We ran r2SCAN on KPdSn (C2/m) and found that its 3p orbital population per K atom (occupied states) is 6.0, its K 3p-band center vs. EF (occupied states) is -15.30 eV, its 4d orbital population per Pd atom (occupied states) is 9.4, its Pd 4d-band center vs. EF (occupied states) is -3.00 eV, its 5s orbital population per Sn atom (occupied states) is 1.6 and its Sn 5s-band center vs. EF (occupied states) is -7.25 eV. We ran r2SCAN+rVV10 on Rb2Na2ZrTe4 (C222) and found that its E_hull is 60 meV atom⁻¹, its cohesive energy of the solid is 3.34 eV/atom, its density is 3.69 g/cc and its formation enthalpy with spin-orbit coupling is -1.119 eV/atom. We ran r2SCAN+rVV10 on C18H22NiO14 (P-1) and found that its E_f is -0.62 eV/atom. We ran r2SCAN on hexagonal Zr2VB6 (No. 191) and found that its nearest-neighbour B–B distance is 1.75 Å, its dNN(V–B) is 2.46 Å and its dNN(Zr–B) is 2.50 Å. We ran r2SCAN+rVV10 on hexagonal SbTeCl (No. 186) and found that its average volume of antimony atoms by Bader partitioning is 24.0 Å3, its average volume of tellurium atoms by Bader partitioning is 38.9 Å3 and its average volume of chlorine atoms by Bader partitioning is 30.8 Å3. When KSrVSe4 (P21/m) is calculated with r2SCAN+rVV10, the hole mass along the b-axis is 0.39 m_e, the effective mass of holes in a direction inclined at 20° to [10−1] is 2.2 m_e and the effective mass of holes in a direction inclined at 4° to [101] is 7.3 m_e. When tetragonal La5Ga4Al (No. 123) is calculated with r2SCAN, the E_f is -0.57 eV/atom. We ran r2SCAN on cubic MnInCr4S8 (No. 216) and found that its C11 is 115 GPa, its C12 is 67.1 GPa and its C44 is 43.2 GPa. When tetragonal C7H5FN3S4 (No. 113) is calculated with r2SCAN+rVV10, the 2p orbital population per C atom (occupied states) is 2.4, the centre of gravity of the occupied C 2p states with respect to the top of the valence band is -6.96 eV, the 1s orbital population per H atom (occupied states) is 0.6, the centre of gravity of the occupied H 1s states with respect to the top of the valence band is -6.43 eV, the 2p orbital population per N atom (occupied states) is 3.2 and the centre of gravity of the occupied N 2p states with respect to the top of the valence band is -5.62 eV. We ran r2SCAN on La3Pd3Cu (C2/m) and found that its 5d orbital population per La atom (occupied states) is 2.1, its La 5d-band center vs. EF (occupied states) is -2.20 eV, its 4f orbital population per La atom (occupied states) is 0.2, its La 4f-band center vs. EF (occupied states) is -2.22 eV, its 4d orbital population per Pd atom (occupied states) is 9.3 and its Pd 4d-band center vs. EF (occupied states) is -3.29 eV. When rhombohedral V2RhC (No. 160) is calculated with r2SCAN, the bulk modulus B is 256 GPa. We ran r2SCAN on monoclinic V2Pd4Au3 (No. 12) and found that its modulus of elasticity in shear is 56.4 GPa, its modulus of elasticity is 152 GPa, its negative ratio of transverse to axial strain is 0.35, its density is 13.2 g/cc, its bulk modulus under hydrostatic loading is 163 GPa and its universal anisotropy index (5G_V/GR + KV/KR − 6) is 0.84.